Computed values

crystal; space group; system; theory; remark; result
In₂O₃ in the amorphous state; -; "O atom (bonded to 3 In; 2.86 Å from the defect) at interstitial H (charge -1; as a hydroxyl; nearest metals In at 2.6 Å, In at 2.7 Å, In at 2.8 Å, In at 2.8 Å and In at 2.9 Å)"; LAK on r2SCAN geometries; "such values missed their lab check; a learned potential made the glass; metals trap two of the electrons, and in HSE06 such forms are almost never as stable as charge +1; includes a lasting rearrangement of the glass"; oxygen-17 quadrupolar coupling C_Q 2.20 MHz
vanadium carbide VC; Fm3̄m; B at a vacancy trap on the V sublattice, 4 C neighboring B, with off-lattice displacement of host C; r²SCAN; run without spin, though r2SCAN would give the crystal moments; "partial charge on boron from Bader analysis 1.84 e; B Bader volume 2.4 Å3"
OH-terminated α-cristobalite SiO₂(101) with 4.9 OH nm⁻² as single silanols; -; "reaction O-Sn(NMe2)2(OH)* + H2O → O-Sn(NMe2)(OH)2* + HNMe2 (co-reactant's ligand exchange; following O-H* + Sn(NMe2)4 → O-Sn(NMe2)3* + HNMe2 and then O-Sn(NMe2)3* + H2O → O-Sn(NMe2)2(OH)* + HNMe2; the grafted Sn is bonded to one O of the surface), 1.63 nm² supercell"; r2SCAN+rVV10; -; "E_HOMO − E_vac of the slab after the reaction step with any gaseous product removed -5.90 eV; vacuum-referenced LUMO level of the slab after the step and desorption of any gaseous product -2.44 eV; change in outward dipole moment per cell from the pre-reaction to the post-reaction surface (any gaseous product removed) -0.14 e Å"
amorphous 1:3:6 indium-gallium-zinc oxide; -; "Zn atom (bonded to 3 O; to 4 O without the defect; 1.80 Å from the defect) at an O vacancy (charge 0; the missing O was bonded to 4 Zn; nearest metals Zn at 1.6 Å, Zn at 1.8 Å, Zn at 1.9 Å, Zn at 2.6 Å and Ga at 3.5 Å)"; r²SCAN; "not checked against measurements; a learned potential made the glass; with the core hole its sign may differ"; "Zn 1s binding energy shift in the initial-state approximation, relative to the Zn mean in the pristine film 0.43 eV; initial-state ΔBE(Zn 1s) vs. the same atom without the defect 0.71 eV"
monoclinic HfO₂; P2₁/c; Y_Hf–C_O center, charge +3, on the O site with 3 Hf at 2.04 to 2.14 Å, atom: Y with 6 O at 2.15 to 2.35 Å and 1 C at 2.70 Å, part of the defect; PBEsol ΔSCF on r2SCAN geometries; such values missed their lab check, which had only other elements; Y 3d binding energy minus that of yttrium substituting for hafnium in charge state -1 1.35 eV
clean Co(0001); -; ordered monolayer of the phosphonic acid C18H39O3P (R-PO(OH)2 → RPO3* + H2, R = octadecyl), 4.76 molecules per square nanometre, with 1 in the computational cell; BEEF-vdW on rev-vdW-DF2 geometries; not checked against measurements; "energy change per molecule on reaction of the gas with the uncoated surface (negative if energy is released) -1.97 eV; bare-surface work function Φ0 5.13 eV"
clean Ir(111); -; band of the antisymmetric Ir-O stretch of O bonded to three Ir (2 modes per cell) at the reacting site after the step OH* → O* + H* (earlier: OH is adsorbed alone), cell area 1.0 nm²; rev-vdW-DF2; "not checked against measurements; the product may have lower forms"; absolute IR intensity A per cell (E-field perpendicular to the surface) 0.0 km/mol
Ir in place of one Si atom 1.4 Å below the Si-terminated MnP-type RhSi(011) surface; -; axes b < a < c; BEEF-vdW on rescaled rev-vdW-DF2 geometries; the same calculation in rev-vdW-DF2 missed its lab check on pure metals; "ΔE_sub (Ir from Ir(s), Si to Si(s)) 3.02 eV; segregation energy ΔE_seg referenced to a like site 4.2 Å beneath the surface (negative values favour this site) -0.53 eV"
SiF₃ on Si-terminated tetragonal WSi₂(112) with 14.5 preadsorbed Si atoms/nm²; -; surface cell area 1.24 nm²; r2SCAN+rVV10//rev-vdW-DF2; "the same calculation in rev-vdW-DF2 missed its lab check on clean surfaces; an adsorbed state may be short-lived; the search may have missed a lower arrangement of the layer"; "E_f [HF(g)/SiH₄(g)/H₂(g) reference] -5.04 eV; shift in adsorption energy vs. the clean surface (positive if weaker) -0.06 eV"
4H-SiC; P6₃mc; P_Si–Be_Si center, 4H polytype, charge 0, spin 1/2, on the hexagonal site of Si and the quasi-cubic site of Si, about C1 symmetry, nucleus: C with 3 Si at 1.86 Å, with the most spin; DD-PBE0 on HSE06 geometries; -; "carbon-13 contact hyperfine coupling 61.1 MHz; dipolar ¹³C hyperfine coupling constant T (A∥ = a_iso + 2T) 49.0 MHz; Voronoi spin population of the atom 0.530 electrons"
(100) face of silicon in the 2×1 reconstruction, with each dimer passivated by one NH₂ and one H and NH₂ confined to one side of the row; -; etch step (*Si)2(*SiH)Si(NH2) + HBr(g) → (*Si)2SiBr(NH2) + *SiH2 (HBr breaking the Si-Si dimer bond), 1.18 nm² surface cell; HSE06-D3(BJ)//r2SCAN+rVV10; "not checked against measurements; a proton is already shared or passed in the adsorbed state"; pre-reaction adsorption energy (negative = favorable) -1.13 eV
amorphous In-Ga-Zn oxide (In:Ga:Zn = 5:1:3); -; Zn atom (bonded to 4 O at 1.98 to 2.07 Å), defect-free, quenched sample 5; HSE06 on r2SCAN geometries; "such values missed their lab check; a learned potential made the glass; the sign means little, as η is near 1"; ⁶⁷Zn NMR quadrupolar coupling parameter C_Q 18.1 MHz